decomposition of adsorbed CCHCHCCHO to adsorbed CHCHCCHO and adsorbed atomic carbon on the Ir(111) surface
functional: harmonic transition-state theory on rev-vdW-DF2
remark: this method missed its lab check on barriers
log10 of the forward rate coefficient in s⁻¹ at 200 °C: 0.0
log10 of the forward rate coefficient in s⁻¹ at 300 °C: 2.3
log10 of the forward rate coefficient in s⁻¹ at 400 °C: 4.0
300 °C reverse rate constant per site at unit coverages, log10(k/s⁻¹): 3.0

a-HfO₂ on a-Al₂O₃, Hf atom (bonded to 5 O at 1.91 to 2.13 Å; 2.5 Å from the defect's centre; 0.5 Å into the amorphous HfO2 from the interface) at an O vacancy (charge +2; 1.9 Å into the amorphous Al2O3 from the interface) in a stack
functional: HSE06 ΔSCF
remark: atoms' shifts narrowly missed their lab check; one small model of the interface; includes a wider rearrangement of the stack; the frozen core made Hf's shifts 21% too large in test molecules
EB − ⟨EB⟩ for Hf 4f (average taken inside the amorphous HfO₂ without the defect): 0.54 eV

N on O's site in amorphous InGaZnO4, at an O site originally bonded to In at 2.05 Å, In at 2.06 Å, In at 2.12 Å
functional: DD-PBE0
remark: a learned potential made the glass; not checked against measurements, and a related check on crystals missed; a single hole may be bound too weakly; one site in one model; includes a lasting rearrangement of the glass
effective electron–electron correlation energy U: 0.63 eV

elemental tantalum (Ta) (Im-3m, No. 229), step edge parallel to [1-11] between (110) terraces, unreconstructed monatomic step, vicinal (3 2 -1) surface, terrace width 6.7 Å, Ta atom with coordination number 8 (cutoff 3.41 Å)
functional: DFT-PBEsol
z − z_bulk (z along the outward normal of the vicinal surface): -0.22 Å
mean bond-length relaxation (d − d_bulk)/d_bulk: -3.2 %
centre of the occupied d band (εd − EF): -1.54 eV

wurtzite-structure ZnO with 50% of its cation sites occupied by Mg, film orientation (0001), -1% biaxial strain, Zn₂₄Mg₂₄O₄₈ simulation cell, one quasi-random structure
functional: r²SCAN+rVV10
remark: not checked against measurements
cell parameter a: 3.215 Å
c-axis lattice constant: 5.191 Å

nickel monosilicide (NiSi) (Pnma, No. 62), Na_Ni
functional: RPBE on r²SCAN geometries
remark: not checked against measurements
E_sol(Na), μ_Na = E_bulk(Na), μ_Ni = E_bulk(Ni): 4.16 eV

elementary step CH₃N(CH)CH₂CN(CH₃)CH₃* + O* → CH₃N(C)CH₂CN(CH₃)CH₃* + OH* on Ni(111)
functional: RPBE//rev-vdW-DF2
remark: a lower path, on which other bonds change too, may exist
activation energy relative to the separately adsorbed reactants: 1.16 eV

Hf₀.₅Zr₀.₅O₂ in the polar orthorhombic Pca2_1 phase, (111) film, equibiaxial strain +3%, one SQS realization (Hf₁₆Zr₁₆O₆₄), lowest unconstrained path found for polarization switching in 32 f.u.
functional: DFT-r2SCAN
remark: not checked against measurements
energy barrier to polarisation reversal, ΔEb: 19.5 meV per formula unit

clean RuAl(110), Cl atom (bonded to Al, and to Ru of the surface; one of 2 alike) of intact adsorbed AlCl3, adsorbed at a surface density of 1.00 × 10¹⁴ per cm²
functional: PBEsol ΔSCF on r²SCAN+rVV10 geometries
remark: not checked against measurements; at best metastable, as a reacted form is lower
Cl 2p3/2 core-level shift (CLS) from Cl bound to Al in gas-phase AlCl₃ after conversion to the vacuum scale by adding the adsorbate-free surface's work function: -2.73 eV

lutetium-doped HfO₂ in the polar Pca2_1 phase, Lu on 18.8% of cation sites with compensating V_O on 4.69% of O sites, no applied stress, one quasirandom Hf₂₆Lu₆O₆₁ supercell, lowest-energy route found for polarity inversion of 32 f.u., path unconstrained
functional: HSE06 on r²SCAN+rVV10 geometries
remark: not checked against measurements; the polar phase is strongly distorted; a more distorted form of the stress-free polar phase is lower
energy barrier to polarisation reversal, ΔEb: 64.4 meV per formula unit

clean AlN(10-10), Mg atom (bonded to 4 C, and to 2 N and Al of the surface) of intact adsorbed MgCp2, adsorbed at a surface density of 1.08 × 10¹⁴ per cm²
functional: r²SCAN+rVV10
remark: partly dissociated, with a bond stretched by over 18%
d_min(Mg–C): 2.37 Å
maximum Mg–C bond length: 2.56 Å
adsorbate–surface Mg–N bond length: 2.12 Å
adsorbate–surface Mg–Al bond length: 2.62 Å
vertical distance above the highest heavy atom of the adsorbate-free surface: 1.6 Å

amorphous multicomponent oxide with In, Ga and Zn cations in a mole ratio of 4:1:1, In atom (bonded to 5 O at 2.08 to 2.23 Å), defect-free, melt-quenched sample 1
functional: DFT-r2SCAN
remark: such values missed their lab check, which had only other elements; a learned potential made the glass
¹¹⁵In C_Q: 266 MHz
EFG asymmetry parameter η: 0.36

gaseous AsEt2⁻, singlet, anion of: diethylarsenic
functional: ωB97X-D3(BJ)
distance from the arsenic centre to a ligand carbon atom: 2.001 Å
C–As–C angle: 97 degrees

Mg at the Σ5 (001) twist grain boundary in bcc Mo, one solute atom per 0.99 nm²
functional: DFT-PBEsol
remark: only its sign in r2SCAN was checked against measurements
ΔW_sep per solute atom (Rice-Wang), solute at the most stable site of either fracture surface, negative for embrittlement: -1.98 eV

amorphous Ga₂O₃, O atom (of a hydroxyl; neighbours Ga at 1.94 Å (which has 5 O), Ga at 1.97 Å (5 O); H at 0.968 Å; 0.97 Å from the defect) at interstitial H (charge +1; as a hydroxyl; nearest metals Ga at 2.4 Å, Ga at 2.5 Å, Ga at 3.0 Å, Ga at 3.3 Å and Ga at 3.4 Å)
functional: HSE06 on r²SCAN geometries
remark: such values missed their lab check; a learned potential made the glass; the sign means little, as η is near 1
oxygen-17 quadrupolar coupling C_Q: 7.83 MHz
EFG asymmetry parameter η: 0.87

bcc Nb Σ3[1-10](110)/(114) ATGB
functional: DFT-r2SCAN
shortest Nb-Nb contact: 2.46 Å